At the r2SCAN+U+rVV10 level, TlCa2MnCl8 (P2/m) shows an average volume per atom of 26.5 Å³ per atom.
According to r²SCAN, SrCdOS (P6_3mc) has an E_f of -1.91 eV/atom.